First-principles data

Compound, Space group, Case, Theory, Result
HfPd3Si4, "Pm, monoclinic", -, PET-OMat-S (machine-learned potential), G_VRH 26.59 GPa; Hill-averaged Young's modulus 74.53 GPa; Poisson's ratio from the Hill-averaged bulk and shear moduli 0.401; aggregate compressional wave velocity VP 4.563 km/s; isotropic aggregate VS 1.853 km/s; Debye temperature from elastic constants 246.1 K
rhombohedral graphite (C), -, "ε_[11-20] = +1.5%, uniaxial", rev-vdW-DF2, strain energy per atom 6.009 meV atom⁻¹; uniaxial tensile stress (negative in compression) 14.70 GPa